Calculated properties

* monoclinic Na2O7Ti3 (P2_1/m): r²SCAN bulk modulus 105 GPa
* In2SnO4 (Fd-3m): r²SCAN energy of formation -1.6 eV/atom
* LaAuI2 (C2/m): r²SCAN+rVV10 shear modulus 11 GPa, Young's modulus 28 GPa
* tetragonal CoN (P4_2/mnm): r²SCAN shear modulus 40 GPa, Young's modulus 112 GPa
* triclinic CuIr4O18Sr5 (P1): r²SCAN volume 14 Å³/atom
* Ta35WN18 (Cm), (11-1) surface: r²SCAN surface energy 3.0 J/m2
* rhombohedral B2O6SiSr (R-3): HSE06 computed least direct gap 7.67 eV
* anti-CdCl2-type Cs2O: the study of doping limits (r²SCAN+rVV10, against HSE06's band edges) p-type doping limit above the valence-band top 0.15 eV, n-type doping limit below the conduction-band bottom -0.46 eV
* orthorhombic Au2Sr3Zn3 (Cmcm): r²SCAN+rVV10 elongation of the equilibrium shape 1.09, flatness of the equilibrium shape 1.11, share of the equilibrium shape on its main form of face 19 %, mean surface energy of the equilibrium shape 0.78 J/m², formation energy of a 5 nm particle -0.325 eV per atom, sphericity of the equilibrium shape 0.95
* Co15Ge2Si3 (P4/mmm): r²SCAN density 8.30 g/cm³, energy above competing phases 37 meV/atom, cohesive energy 4.76 eV/atom, states at Fermi level 0.57 per eV per atom
* Hf4TeO10 (P-1): r²SCAN bulk modulus 143 GPa
* C14 Ni3SiTi2: r²SCAN bulk modulus 198 GPa
* orthorhombic GeLi2Se3 (Cmc2_1): the study of doping limits (r²SCAN+rVV10, against HSE06's band edges) n-type doping limit below the conduction-band bottom 0.56 eV
* rhombohedral AlSbTe3 (R3m): HSE06 with spin-orbit coupling computed band gap 0.8 eV
* monoclinic Cd2MgO3 (C2/m): HSEsol energy of formation -1.6 eV/atom
* L12 MnNi3 (Pm-3m): r²SCAN mean energy of a set of vacancies 2.12 eV
* monoclinic AlCl4In (P2_1/c): HSE06 computed band gap 5.0 eV
* TlInCl2 (P4mm), (101) surface: r²SCAN+rVV10 surface energy 0.3 J/m2
* trigonal In2PtSc3 (P-3m1), (10-11) facet: r²SCAN work function 3.6 eV
* triclinic AuLi12Nb3O48Te8Zr4 (P1): r²SCANh volume 11 Å³/atom
* trigonal H3N3Sc4 (P-3m1): r²SCAN density 3.59 g/cm³, energy above competing phases 126 meV/atom, cohesive energy 5.17 eV/atom
* KSc24Te27 (P-62m): r²SCAN+rVV10 net moment 0.0 μB/atom
* monoclinic LiO2Pr (P2_1/c): r²SCAN+rVV10 density 5.95 g/cm³, energy above competing phases -10 meV/atom
* triclinic Ga2InMnO6 (P-1): HSE06 energy of formation -1.9 eV/atom